Simulation summary

yttrium aluminum fluoride (YAlF6) (Fm-3m), in the unit cell of YGaF6 / HSE06+BSE / lowest direct exciton binding energy: 2.451 eV / lowest bright exciton energy: 7.622 eV / refractive index at λ = 589 nm from the Bethe–Salpeter equation: 1.451
potassium lithium zinc oxide (KLiZnO2) (P3m1) / PET-OMAD-S (machine-learned potential) (remark: without LO-TO splitting) / highest Γ-point phonon frequency: 548 1/cm
BiY3O2S4 (Cm) / PBEsol / direction-averaged optical dielectric constant: 8.161 / directionally averaged long-wavelength refractive index: 2.857
rubidium scandium telluride (RbScTe2) (R-3m) / TASK / hole conductivity effective mass (directional harmonic mean): 0.365 mₑ